Simulation summary

At the PBE level, Cd4SSe3 (#47) shows a formation energy per atom of -0.47 eV per atom.

According to PBE+D3(BJ), LiGaSe2 (#160) (remark: doubtful: it includes the strain energy of another functional's geometry) has a formation energy per atom of -0.80 eV per atom.

According to r2SCAN, HfSiO4 (#113) has a lattice constant a of 4.486 Å, a lattice constant c of 5.957 Å, a ρ_calc of 7.495 g/cc, a nearest-neighbor distance averaged over all atoms of 1.831 Å, a shortest O–neighbor distance in the first coordination shell of 1.778 Å and a distance from O to its farthest first-shell neighbor of 2.041 Å. As measured, HfSiO4 (hafnon (zircon type), I41/amd) has a density of 6.97 g/cm³.

According to AM05, HfTi7Si7Ge (Pm) (remark: doubtful: it includes the strain energy of another functional's geometry) has a formation energy per atom of -0.85 eV per atom.

At the r2SCAN level, BaPbZr2O6 (#8) shows a CBM effective mass of 0.68 m_0.

According to PBEsol, InGaCuO4 (#160) (-2% uniaxial strain along [0001]) has a magnetization M of 0.14 μB per atom.

At the r2SCAN level, Ir2Si (#194) (at 20 GPa) shows a volumetric strain of -5.578 %.

According to MACE-MPA-0 (machine-learned potential), CdZn4O5 (#8) has a polycrystalline shear modulus in the Voigt-Reuss-Hill approximation of 34.51 GPa and a Hill Young's modulus EH of 94.26 GPa.